Calculated properties

1. zirconium monotelluride (space group P-6m2), point defect Cl_Te, sublattice concentration 1/18: DFT-HSE06 near-Fermi-level density of states (DOS, window half-width ≈ 0.4 eV) 0.275 states/eV per atom
2. molybdenum mononitride (space group P31c), point defect Zn_Mo (site 1 of 2), sublattice concentration 1/24: DFT-PBEsol near-Fermi-level density of states (DOS, window half-width ≈ 0.4 eV) 0.416 states/eV per atom
3. O4WZn2 (space group C2/c), (0 0 1)-oriented surface, 10.8-Å-thick slab: WC (remark: doubtful: the cells may differ in a second way, such as a distortion that only some of them made, so their differences needn't come from the stated change) ionization potential 4.84 eV
4. Ni4PdTi (space group F-43m), point defect In_Pd, sublattice concentration 1/4: HSE12s near-Fermi-level density of states (DOS, window half-width ≈ 0.4 eV) 0.482 states/eV per atom
5. Co2GaOs2 (space group Cm): DFT-r2SCAN near-Fermi-level density of states (DOS, window half-width ≈ 0.4 eV) 1.044 states/eV per atom, E_mix (ref. Os4Ga and Co4Ga, both I4/m) 94.95 meV atom⁻¹
6. MgY2S3, (100) film, about 8 Å thick ({110} on the underlying cubic axes), with Sc for the outermost Y: DFT-HSE06 near-Fermi-level density of states (DOS, window half-width ≈ 0.2 eV) 0.407 states/eV per atom
7. AgMgY2 (space group Fm-3m), point defect Au_Ag, sublattice concentration 1/8: DFT-HSE06 near-Fermi-level density of states (DOS, window half-width ≈ 0.4 eV) 0.686 states/eV per atom
8. Ga4PBi3 (space group P-43m): DFT-HSE06 calculated E_g 0.00 eV